Calculated properties

Calculations on Mn2ScInO6 (P-3m1) (magnetic moments reversed on every other (0001) plane) with r²SCAN yield a net magnetic moment μ of 0.0 μ_B/atom.